HSE06 + SOC predicts that electrons in Rb3ScF6 (Fm-3m) has a maximum S²σ/τ at room temperature of 3.1 ×10¹⁰ W/(m K² s), a maximum S²σ/τ at 600 K of 8.5 ×10¹⁰ W/(m K² s) and a maximum S²σ/τ at 900 K of 17 ×10¹⁰ W/(m K² s).